DFT (r2SCAN) run on trigonal Cs2TeO3 (space group P321) finished: high-frequency relative permittivity = 2.80, frequency of the lowest Γ-point optical mode = 46 cm⁻¹, highest Γ-point phonon frequency including LO–TO splitting = 764 cm⁻¹
DFT-PBEsol run on orthorhombic SrCaInN (space group Cmcm) finished: enthalpy of formation = -0.7 eV atom⁻¹
DFT (r2SCAN) run on Ba2Y5Mg6 (space group P4/mmm) (remark: the magnetic order is undecided) finished: magnetic moment per atom = 0.0 μB/atom
DFT (r2SCAN) run on trigonal Hg3As2O6 (space group P-31m) finished: magnetic moment per atom = 0.0 μB/atom